Q: What does DFT (PBE) give for a neutral missing Lu atom (VLu) in Al3FeLu2 in R-3m, rhombohedral (24-atom cell)?
A: The density of electronic states g(E) within roughly 0.4 eV on either side of the Fermi level is 0.775 states/eV per atom, the spin polarisation near the Fermi level is -17.68 % and the largest atomic spin magnetic moment is 2.080 μB.

Task: estimate the DFT-LDA result for Sn substituting for Ge in WSiGe in Cmmm (8.33% Sn).
Answer: density of electronic states g(E) within roughly 0.4 eV on either side of the Fermi level 0.201 states/eV per atom

Task: estimate the r2SCAN+rVV10 result for a neutral missing Zn atom (VZn) (next to 8 Cd, 2 Pd and 2 Zn) in Cd4PdPtZn2 in Pmm2, orthorhombic (32-atom cell).
Answer: density of electronic states g(E) within roughly 0.4 eV on either side of the Fermi level 0.331 states/eV per atom

Q: What does rev-vdW-DF2 give for As substituting for Se (next to 3 W) in TaWSe4 in P-6m2 (under +0.5% of biaxial strain in the (0001) plane, 25% As)?
A: The density of electronic states g(E) within roughly 0.4 eV on either side of the Fermi level is 0.629 states/eV per atom.

Q: What does DFT (PBEsol) give for a Pb atom occupying a Mg lattice site (PbMg) (next to 12 Mg) in LiMg2 in P-3m1, trigonal (1 in 16) (remark: doubtful)?
A: The density of electronic states g(E) within roughly 0.4 eV on either side of the Fermi level is 0.393 states/eV per atom.

Q: What does DFT-LDA give for a C atom occupying a N lattice site (CN) (site 3 of 4) in N3NbTi2 in Pmmm, orthorhombic (8.33% C)?
A: The density of electronic states g(E) within roughly 0.4 eV on either side of the Fermi level is 0.433 states/eV per atom.

Q: What does DFT (PBE) give for C49 HfSi2 in Cmcm?
A: The density of electronic states g(E) within roughly 0.4 eV on either side of the Fermi level is 0.245 states/eV per atom.

Q: What does DFT (PBEsol) give for a Si atom occupying a P lattice site (SiP) in In2PSb in R3m, rhombohedral (14.3% Si)?
A: The density of electronic states g(E) within roughly 0.4 eV on either side of the Fermi level is 0.141 states/eV per atom.

Q: What does DFT (PBE) give for Hf7ZrCN7 in P1?
A: The density of electronic states g(E) within roughly 0.4 eV on either side of the Fermi level is 0.231 states/eV per atom.

Task: estimate the r2SCAN meta-GGA result for O7RuSr3V in I4mm, tetragonal.
Answer: density of electronic states g(E) within roughly 0.4 eV on either side of the Fermi level 0.228 states/eV per atom, spin polarisation near the Fermi level 9.63 % and largest atomic spin magnetic moment 0.932 μB

Task: estimate the DFT (PBE) result for a Ni atom occupying a Cu lattice site (NiCu) in AsCuMg in P4/nmm, tetragonal (1 in 8) (remark: doubtful).
Answer: density of electronic states g(E) within roughly 0.4 eV on either side of the Fermi level 0.169 states/eV per atom

Q: What does revPBE give for a Cd atom occupying a Li lattice site (CdLi) in LiScSn in F-43m, cubic (1 in 8)?
A: The density of electronic states g(E) within roughly 0.4 eV on either side of the Fermi level is 0.273 states/eV per atom.

Task: estimate the r2SCAN meta-GGA result for a Sb atom occupying a Se lattice site (SbSe) in a sheet of platinum diselenide (PtSe2) (12.5% Sb).
Answer: density of electronic states g(E) within roughly 0.4 eV on either side of the Fermi level 0.378 states/eV per atom

Task: estimate the DFT (PBEsol) result for V substituting for Ta in TaNbN in P3m1 (1 in 9).
Answer: density of electronic states g(E) within roughly 0.4 eV on either side of the Fermi level 0.439 states/eV per atom

Task: estimate the PBE+D3(BJ) result for C substituting for N in GaAlNAs in P3m1 (1 in 9).
Answer: density of electronic states g(E) within roughly 0.4 eV on either side of the Fermi level 0.112 states/eV per atom

Task: estimate the r2SCAN+SOC result for C5Hf3W3 in Cm, monoclinic.
Answer: density of electronic states g(E) within roughly 0.4 eV on either side of the Fermi level 0.345 states/eV per atom

Q: What does AM05 give for a P atom occupying a N lattice site (PN) in CNTi2 in R-3m, rhombohedral (14.3% P)?
A: The density of electronic states g(E) within roughly 0.4 eV on either side of the Fermi level is 0.317 states/eV per atom.

Task: estimate the r2SCAN meta-GGA result for hcp palladium(10-10) in P63/mmc, hexagonal (11.8 Å film) (remark: doubtful).
Answer: density of electronic states g(E) within roughly 0.4 eV on either side of the Fermi level 1.439 states/eV per atom

Task: estimate the r2SCAN meta-GGA result for a neutral missing Hf atom (VHf) in hafnium mononitride (HfN) in P63/mmc, hexagonal (under -3% of biaxial strain in the (0001) plane, 36-atom cell).
Answer: density of electronic states g(E) within roughly 0.4 eV on either side of the Fermi level 0.251 states/eV per atom

Q: What does r2SCAN meta-GGA give for A7 antimony?
A: The density of electronic states g(E) within roughly 0.4 eV on either side of the Fermi level is 0.169 states/eV per atom.

Task: estimate the r2SCAN meta-GGA result for CoNi6PtSi8 in Pm, monoclinic.
Answer: density of electronic states g(E) within roughly 0.4 eV on either side of the Fermi level 0.265 states/eV per atom and mixing energy relative to PtNi3Si4 and CoNi3Si4 in the Pm structure -4.652 meV atom⁻¹

Task: estimate the DFT (PBEsol) result for P substituting for C (site 2 of 2) in Si4C3Ge in P-4m2 (1 in 12) (remark: doubtful).
Answer: density of electronic states g(E) within roughly 0.4 eV on either side of the Fermi level 0.182 states/eV per atom

Task: estimate the DFT-LDA result for NbMoCr2Al2C2 in P3m1 (remark: doubtful: the average over energy may be far from the value at the Fermi level itself, and can even change the other way).
Answer: density of electronic states g(E) within roughly 0.4 eV on either side of the Fermi level 0.667 states/eV per atom

Q: What does r2SCAN meta-GGA give for Au substituting for Ni in YNi2B2C in I4/mmm (25% Au)?
A: The density of electronic states g(E) within roughly 0.4 eV on either side of the Fermi level is 0.442 states/eV per atom.